Calculated properties

formula & system & theory & remark & result \\
\hline
(11-20) face of 4H-SiC, initially bare, after uptake of 3.7 Cl per square nanometre & reaction HCl(g) → Cl(surface) + 1/2 H2(g), in-plane supercell area: 1.07 nm2 & HSE06//r2SCAN+rVV10 & r2SCAN+rVV10 missed its lab check on metals & coverage-averaged reaction energy, 0 → this coverage -1.13 eV \\
Cl/Si(111), coverage 10.4 Cl nm⁻², adsorbed on the clean 2×2 adatom/rest-atom reconstruction & reaction HCl(g) → Cl(surface) + 1/2 H2(g), in-plane supercell area: 1.53 nm2 & HSE06//r2SCAN+rVV10 & r2SCAN+rVV10 missed its lab check on metals; a rebuilt layer, which a real surface needn't reach & coverage-averaged reaction energy, 0 → this coverage -1.34 eV \\
RuAl (110) surface, bare before adsorption, with 16.0 × 10¹⁴ Cl atoms/cm² adsorbed & reaction 1/2 Cl2(g) → Cl(surface), in-plane supercell area: 1.00 nm2 & r2SCAN+rVV10 & this method missed its lab check; a rebuilt layer, which a real surface needn't reach; r2SCAN+rVV10's magnetism here may be an artefact & mean differential reaction energy over the coverage step from 12.0 per nm² to this coverage -1.54 eV \\
ZrN (100) surface, bare before adsorption, with 9.5 × 10¹⁴ I atoms/cm² adsorbed & reaction 1/2 I2(g) → I(surface), in-plane supercell area: 0.84 nm2 & RPBE//r2SCAN+rVV10 & not checked against measurements & coverage-averaged reaction energy, 0 → this coverage -0.66 eV; mean differential reaction energy over the coverage step from 7.2 per nm² to this coverage 1.01 eV \\
gold (111) surface, bare before adsorption, with 27.5 × 10¹⁴ O atoms/cm² adsorbed & reaction H2O(g) → O(surface) + H2(g), in-plane supercell area: 0.87 nm2 & r2SCAN+rVV10 & this method missed its lab check; a rebuilt layer, which a real surface needn't reach & coverage-averaged reaction energy, 0 → this coverage 2.35 eV \\
cubic-phase TaN (100) surface, bare before adsorption, with 2.6 × 10¹⁴ H atoms/cm² adsorbed & reaction 1/2 H2(g) → H(surface), in-plane supercell area: 0.77 nm2 & RPBE//r2SCAN+rVV10 & not checked against measurements; r2SCAN+rVV10's magnetism here may be an artefact; the starting surface has a lower form & coverage-averaged reaction energy, 0 → this coverage -0.23 eV; mean differential reaction energy over the coverage step from 1.3 per nm² to this coverage -0.20 eV \\
rearranged fluorinated (0001) surface of hexagonal La2O3, with F, after uptake of 5.0 HF per nm² & reaction HF(g) → HF(surface, split or whole), in-plane supercell area: 1.20 nm2 & RPBE//r2SCAN+rVV10 & not checked against measurements; a rebuilt layer, which a real surface needn't reach & coverage-averaged reaction energy, 0 → this coverage -1.06 eV; mean differential reaction energy over the coverage step from 3.3 per nm² to this coverage -1.41 eV \\
mixed H/Cl-terminated Ge(110), made from the one-H-per-top-Ge-atom surface by replacing 6.6 H per nm² with Cl & reaction H(surface) + 1/2 Cl2(g) → Cl(surface) + 1/2 H2(g), in-plane supercell area: 1.36 nm2 & RPBE//r2SCAN+rVV10 & r2SCAN+rVV10 missed its lab check on metals & coverage-averaged reaction energy, 0 → this coverage -1.20 eV \\
initially bare α-MoO3(010), after adsorbing 3.1 HBr per nm² & reaction HBr(g) → HBr(surface, split or whole), 1.29 nm² cell & RPBE//r2SCAN+rVV10 & not checked against measurements; a rebuilt layer, which a real surface needn't reach; the slab may be too thin & coverage-averaged reaction energy, 0 → this coverage -0.06 eV; mean differential reaction energy over the coverage step from 1.5 per nm² to this coverage -0.25 eV \\
initially bare α-quartz SiO2(0001), closed by siloxane bridges, after replacing 1.4 O per nm² by S & reaction O(surface) + 1/2 S2(g) → S(surface) + 1/2 O2(g), in-plane supercell area: 1.44 nm2 & RPBE//r2SCAN+rVV10 & not checked against measurements & coverage-averaged reaction energy, 0 → this coverage 3.22 eV \\
rhodium (100) surface, bare before adsorption, with 10.5 × 10¹⁴ F atoms/cm² adsorbed & reaction 1/2 F2(g) → F(surface), in-plane supercell area: 1.15 nm2 & r2SCAN+rVV10 & this method missed its lab check; its electronic state is in doubt & coverage-averaged reaction energy, 0 → this coverage -2.94 eV; mean differential reaction energy over the coverage step from 7.0 per nm² to this coverage -2.61 eV \\
rearranged bare β-Si3N4(0001) after 3-for-1 replacement of nitrogen by bromine (2.0 N replaced per nm²) & reaction N(surface) + 3/2 Br2(g) → 3 Br(surface) + 1/2 N2(g), in-plane supercell area: 1.50 nm2 & HSE06//r2SCAN+rVV10 & not checked against measurements; a rebuilt layer, which a real surface needn't reach; its edge-sharing tetrahedra may be unusually reactive & coverage-averaged reaction energy, 0 → this coverage -7.39 eV \\
restructured bare (001) surface of monoclinic ZrO2 following uptake of 0.9 HBr per nm² & reaction HBr(g) → HBr(surface, split or whole), in-plane supercell area: 1.07 nm2 & RPBE//r2SCAN+rVV10 & not checked against measurements & coverage-averaged reaction energy, 0 → this coverage -1.84 eV \\
rearranged bare-surface C54-TiSi2(001) with 30.6 F atoms per nm² adsorbed & reaction F(g) → F(surface), in-plane supercell area: 1.57 nm2 & RPBE//r2SCAN+rVV10 & not checked against measurements; a rebuilt layer, which a real surface needn't reach & coverage-averaged reaction energy, 0 → this coverage -4.65 eV \\
initially bare Ag(111), after adsorbing 4.6 S per nm² & reaction H2S(g) → S(surface) + H2(g), 0.86 nm² cell & r2SCAN+rVV10 & this method missed its lab check; a rebuilt layer, which a real surface needn't reach & coverage-averaged reaction energy, 0 → this coverage -0.57 eV \\
fluorine-terminated rutile GeO2(110) slab (5.6 on-top and 5.6 bridge-site F per nm²) that has adsorbed 7.5 HF per nm² & reaction HF(g) → HF(surface, split or whole), in-plane supercell area: 1.07 nm2 & r2SCAN+rVV10 & not checked against measurements; a rebuilt layer, which a real surface needn't reach; sensitive to the slab's thickness & coverage-averaged reaction energy, 0 → this coverage -0.77 eV; mean differential reaction energy over the coverage step from 5.6 per nm² to this coverage -1.17 eV \\
molybdenum (100) surface, bare before adsorption, with 7.6 × 10¹⁴ H atoms/cm² adsorbed & reaction H(g) → H(surface), in-plane supercell area: 0.79 nm2 & r2SCAN+rVV10 & this method missed its lab check; r2SCAN+rVV10's magnetism here may be an artefact & coverage-averaged reaction energy, 0 → this coverage -3.05 eV \\
initially bare anatase TiO2(001), after adsorbing 7.0 HF per nm² & reaction HF(g) → HF(surface, split or whole), 1.28 nm² cell & HSE06//r2SCAN+rVV10 & not checked against measurements; a rebuilt layer, which a real surface needn't reach; the starting surface has a lower form & coverage-averaged reaction energy, 0 → this coverage -1.47 eV; mean differential reaction energy over the coverage step from 5.5 per nm² to this coverage -0.93 eV \\
initially bare GaN(10-10), after adsorbing 12.2 H per nm² & reaction 1/2 H2(g) → H(surface), 0.99 nm² cell & r2SCAN+rVV10 & not checked against measurements & coverage-averaged reaction energy, 0 → this coverage -0.95 eV; mean differential reaction energy over the coverage step from 8.1 per nm² to this coverage -0.89 eV \\
iridium (111) surface, bare before adsorption, with 1.3 × 10¹⁴ O atoms/cm² adsorbed & reaction 1/2 O2(g) → O(surface), in-plane supercell area: 0.76 nm2 & rev-vdW-DF2//r2SCAN+rVV10 & r2SCAN+rVV10 missed its lab check & coverage-averaged reaction energy, 0 → this coverage -1.93 eV \\
aluminum (100) surface, bare before adsorption, with 9.4 × 10¹⁴ I atoms/cm² adsorbed & reaction 1/2 I2(g) → I(surface), in-plane supercell area: 1.27 nm2 & RPBE//r2SCAN+rVV10 & r2SCAN+rVV10 missed its lab check; a rebuilt layer, which a real surface needn't reach & coverage-averaged reaction energy, 0 → this coverage -0.95 eV; mean differential reaction energy over the coverage step from 6.3 per nm² to this coverage -0.69 eV \\
copper (100) surface, bare before adsorption, with 3.9 × 10¹⁴ F atoms/cm² adsorbed & reaction 1/2 F2(g) → F(surface), in-plane supercell area: 1.01 nm2 & RPBE//r2SCAN+rVV10 & r2SCAN+rVV10 missed its lab check & coverage-averaged reaction energy, 0 → this coverage -2.65 eV; mean differential reaction energy over the coverage step from 1.0 per nm² to this coverage -2.65 eV \\
initially bare Si0.5Ge0.5(100)-p(2×2) with buckled dimers after adsorption of 9.8 Cl per nm² & reaction Cl(g) → Cl(surface), in-plane supercell area: 1.23 nm2 & rev-vdW-DF2//r2SCAN+rVV10 & r2SCAN+rVV10 missed its lab check on metals; a rebuilt layer, which a real surface needn't reach; one random arrangement of the alloy & coverage-averaged reaction energy, 0 → this coverage -3.46 eV \\
NiSi(010) (Pnma, b < a and b < c) with 0.9 S atoms per nm² adsorbed on the clean surface & reaction S(g) → S(surface), in-plane supercell area: 1.13 nm2 & rev-vdW-DF2//r2SCAN+rVV10 & not checked against measurements; a rebuilt layer, which a real surface needn't reach; the starting surface has a lower form & coverage-averaged reaction energy, 0 → this coverage -5.11 eV \\